First-principles data

* Cl6CsRu [R-3m, #166]: r2SCAN+rVV10 energy above hull 9 meV/atom, cohesive energy 3.10 eV/atom, density 3.31 g/cm³
* Sr2YAsO6 [Fm-3m]: DFT-r2SCAN energy above hull 67 meV/atom, cohesive energy 5.60 eV/atom, density 5.56 g/cm³